Computed values

gas-phase reaction Al(N(CH3)2)2(EtCp) → Al(cyclo[C(CH2CH2)CHCHCHCH])(N(CH3)2) + HN(CH3)2; ωB97M(2)//PBE0-D3(BJ) (remark: the same calculation in ωB97M-V missed its lab check on main-group barriers; a bond opens before this saddle, over an unknown barrier); activation enthalpy at 298 K (one step) 162.6 kJ mol⁻¹
gas-phase reaction GaMe2(OiPr) + HF → GaMeF(OiPr) + CH4; PBE0-D3(BJ) (remark: not checked against measurements; the barrier from the reactants' complex may be much higher); enthalpy of activation, ΔH‡, at T = 298 K for a single step, with separated reactants as the zero of enthalpy 25.3 kJ mol⁻¹; single-step activation entropy from isolated reactants at T = 298 K, p = 1 bar -149 J/(mol K)
reaction SiCl(CH3)3(g) + Si2H6(g) → CH3Si(CH3)2SiH3(g) + SiH3Cl(g); PW6B95-D3(BJ)//ωB97X-D3(BJ) (remark: not checked against measurements); activation enthalpy ΔH‡ at 298 K for the singlet pathway from isolated reactants 242.9 kJ mol⁻¹
protonolysis reaction TiCl4 + (CH3)2NNH2 → Ti(CH3N(CH3)NH)Cl3 + HCl in the gas phase; r²SCAN-D4//ωB97X-D3(BJ) (remark: the same calculation in ωB97M-V missed its lab check on activation energies); activation enthalpy ΔH‡ at 298 K for the singlet pathway from isolated reactants 1.6 kJ mol⁻¹